compound; space group; system; functional; calculated direct band gap [eV]
SnGeSeTe; R3m; (010) surface, 10.4 Å film; HISS; 0.916